Compound, Case, Functional, Remark, Minimum nonbonded P(ads)···O(surf) distance [angstrom], Largest Δr(P–H) upon adsorption [angstrom]
PH3 adsorbed on β-Si3N4(0001) with 6.0 OH and 6.0 NH per nm², "coverage 0.67 per nm², intact", r2SCAN+rVV10, "the surface is metastable, as it has a lower form", 3.18, -0.002